DFT results

We ran PBEsol ΔSCF on r2SCAN+rVV10 geometries on a C atom (in C9H24HfN3; bonded to 3 H and C; one of 3 alike) of the adsorbed product of the step O-H* + Hf(NEtMe)4 → O-Hf(NEtMe)3* + HNEtMe on Si(100)-(2×1):H,OH with one of each on every dimer and all OH along the same edge of the row (surface concentration Γ = 0.85 nm⁻²) (remark: not checked against measurements; the product may have lower forms) and found that its core-level C 1s binding-energy shift (relative to C bonded to 3 H and C in gaseous Hf(NEtMe)4) is -0.78 eV.
When a C atom (bonded to H, 2 C and Hf; one of 5 alike) of intact adsorbed HfCp(NMe2)3 on bare a-InGaZnO4 surface (surface concentration Γ = 0.86 nm⁻²) is calculated with HSE06 ΔSCF on r2SCAN+rVV10 geometries (remark: not checked against measurements; one small patch, and a learned potential made the glass), the core-level C 1s binding-energy shift (relative to C bonded to H, 2 C and Hf in gaseous HfCp(NMe2)3) is 0.88 eV.
We ran RPBE ΔSCF on r2SCAN+rVV10 geometries on a C atom (bonded to 2 H and 2 C; one of 2 alike) of intact adsorbed trimethyl(pyrrolidino)silane on adsorbate-free Ru (0001) facet (surface concentration Γ = 0.99 nm⁻²) (remark: not checked against measurements; the hole is probably overscreened in this small cell) and found that its core-level C 1s binding-energy shift (relative to C bonded to 2 H and 2 C in gaseous SiMe3(NC4H8), after adding the adsorbate-free surface's work function) is -0.17 eV.
We ran HSE06 ΔSCF on r2SCAN+rVV10 geometries on a C atom (in CH3Al; bonded to 3 H and Al) of the adsorbed product of the step O-AlMe2* + H → O-AlMe* + CH4 (earlier: AlMe3 monomer binds at O-H and loses Me as CH4) on α-cristobalite SiO2(101) with 4.9 single silanols per nm² (coverage 0.61 per nm²) (remark: not checked against measurements; the product may have lower forms) and found that its core-level C 1s binding-energy shift (relative to C bonded to 3 H and Al in gaseous AlMe3) is -0.34 eV.
We ran HSE06 ΔSCF on r2SCAN+rVV10 geometries on a C atom (in C4H11HfN2; bonded to 3 H and N; one of 3 alike) of the adsorbed product of the step O-Hf(NMe2)3* → O-Hf(NMe2)(NMeCH2)* + HNMe2 (earlier: Hf(NMe2)4 binds at O-H and loses NMe2 as HNMe2) on hydroxylated monoclinic HfO2(-111), with 2.3 terminal OH and 2.3 bridging OH per nm² (coverage 0.76 per nm²) (remark: not checked against measurements; the product may have lower forms) and found that its core-level C 1s binding-energy shift (relative to C bonded to 3 H and N in gaseous Hf(NMe2)4) is -0.40 eV.
When a C atom (in C2H5Al; bonded to 2 H, C and Al) of reacted AlEt3 (split into C2H5Al (on W) and 2 × C2H5 (on W)) on adsorbate-free W (110) facet (surface concentration Γ = 0.88 nm⁻²) is calculated with r2SCAN ΔSCF on r2SCAN+rVV10 geometries (remark: not checked against measurements; other products may be lower; a charge-transfer final state, so the main line may lie higher), the core-level C 1s binding-energy shift (relative to C bonded to 2 H, C and Al in gaseous AlEt3, after adding the adsorbate-free surface's work function) is -0.76 eV and the final-state (screening) part of the C 1s shift (relative to C bonded to 2 H, C and Al in gaseous AlEt3, after adding the adsorbate-free surface's work function) is -1.94 eV.
We ran RPBE ΔSCF on r2SCAN+rVV10 geometries on a C atom (bonded to 3 H and C) of intact adsorbed Pt(MeCp)Me3 on bare CoSi2(111), ending in a Si-Co-Si trilayer (coverage 0.91 per nm²) (remark: not checked against measurements) and found that its core-level C 1s binding-energy shift (relative to C bonded to 3 H and C in gaseous Pt(MeCp)Me3, after adding the adsorbate-free surface's work function) is -0.42 eV.
When a C atom (bonded to H, 2 C and Ru; one of 5 alike) of intact adsorbed RuCp2 on bare AlN(10-10) (coverage 1.08 per nm²) is calculated with HSE06 ΔSCF on r2SCAN+rVV10 geometries (remark: not checked against measurements; partly dissociated, with a bond stretched by over 18%), the core-level C 1s binding-energy shift (relative to C bonded to H, 2 C and Ru in gaseous RuCp2) is 0.80 eV.
When a C atom (bonded to 3 C at 1.57 to 1.58 Å; 0.0 Å from the defect's centre; 1.1 Å into the 4H-SiC from the interface at the Si face (0001) of 4H-SiC) at a C dangling bond (backed by three C, a C on a Si site of the top layer) (charge 0; spin moment 1 μB; 1.1 Å into the 4H-SiC from the interface at the Si face (0001) of 4H-SiC) in a stack of SiO2 on the polar planes of SiC (4H polytype, model 4) is calculated with HSE06 ΔSCF (remark: atoms' shifts narrowly missed their lab check; one small model of the interface; the mean of any spin-split line), the core-level C 1s binding-energy shift (relative to the same atom without the defect) is -0.37 eV.
When a C atom (in C5H5Co; bonded to H, 2 C and Co; one of 5 alike) of reacted CoCp(CO)2 (split into C5H5Co (on Si and Ti), CO (on Ti) and CO (on Si and Ti)) on clean C54 TiSi2(001) surface (surface concentration Γ = 0.64 nm⁻²) is calculated with PBEsol ΔSCF on r2SCAN+rVV10 geometries (remark: not checked against measurements; the thin slab distorts; the surface is metastable, as it has a lower form; other products may be lower), the core-level C 1s binding-energy shift (relative to C bonded to H, 2 C and Co in gaseous CoCp(CO)2, after adding the adsorbate-free surface's work function) is -2.59 eV.
When a C atom (bonded to H and 2 C; C-C 1.41 Å; one of 3 alike) of intact adsorbed MgCp2 on am-Al2O3 with a surface OH concentration of 7.2 per nm² (surface concentration Γ = 0.90 nm⁻²) is calculated with HSE06 ΔSCF on r2SCAN+rVV10 geometries (remark: not checked against measurements; one small patch, and a learned potential made the glass; the surface is metastable, as it has a lower form; partly dissociated, with a bond stretched by over 18%; a bond of the surface opens), the core-level C 1s binding-energy shift (relative to C bonded to H, 2 C and Mg in gaseous MgCp2) is -2.11 eV.
When a C atom (bonded to 2 C and N, and to Ir of the surface) of intact adsorbed aniline on adsorbate-free Ir (111) facet (surface concentration Γ = 0.98 nm⁻²) is calculated with PBEsol ΔSCF on r2SCAN+rVV10 geometries (remark: not checked against measurements), the core-level C 1s binding-energy shift (relative to C bonded to N and 2 C in gaseous aniline, after adding the adsorbate-free surface's work function) is 0.11 eV.
We ran RPBE ΔSCF on r2SCAN+rVV10 geometries on a C atom (in C4H10AlO; bonded to H, O and 2 C) of reacted AlMe2(OiPr) (split into C4H10AlO (on Mo) and CH3 (on Mo)) on bare Mo(110) (coverage 0.89 per nm²) (remark: not checked against measurements; other products may be lower) and found that its core-level C 1s binding-energy shift (relative to C bonded to H, O and 2 C in gaseous AlMe2(OiPr), after adding the adsorbate-free surface's work function) is -0.70 eV.
We ran HSE06 ΔSCF on r2SCAN+rVV10 geometries on a C atom (in C5H16NSi, which has no bond to the surface; bonded to 3 H and Si; C-Si 1.86 Å) of reacted SiMe3(NMe2) (turned into C5H16NSi (with H from the slab, with no bond to the surface)) on hydroxylated anatase TiO2(001) at a terminal OH coverage of 4.7 nm⁻² (surface concentration Γ = 0.78 nm⁻²) (remark: not checked against measurements; the real surface's full reconstruction is left out; other products may be lower) and found that its core-level C 1s binding-energy shift (relative to C bonded to 3 H and Si in gaseous SiMe3(NMe2)) is 1.46 eV.
When a C atom (in C6H18N3Ti; bonded to 3 H and N; one of 6 alike) of the adsorbed product of the step N-H* + Ti(NMe2)4 → N-Ti(NMe2)3* + HNMe2 on β-Si3N4(0001) slab terminated by 6.0 NH2 and 6.0 NH per square nanometer of surface (surface concentration Γ = 0.67 nm⁻²) is calculated with r2SCAN ΔSCF on r2SCAN+rVV10 geometries (remark: not checked against measurements; the product may have lower forms), the core-level C 1s binding-energy shift (relative to C bonded to 3 H and N in gaseous Ti(NMe2)4) is -0.95 eV, the initial-state part of the C 1s shift (relative to C bonded to 3 H and N in gaseous Ti(NMe2)4) is -0.16 eV and the final-state (screening) part of the C 1s shift (relative to C bonded to 3 H and N in gaseous Ti(NMe2)4) is -0.79 eV.